Calculated properties

Crystal; Space group; Functional; Crystal density [g/cm³]; Energy relative to the most stable decomposition products [meV/atom]; Cohesive energy per atom [eV/atom]; Total density of states (TDOS) at E_F [per eV per atom]
B2BiSe6; P1; r²SCAN+rVV10; 4.75; 28; 3.69; 0.02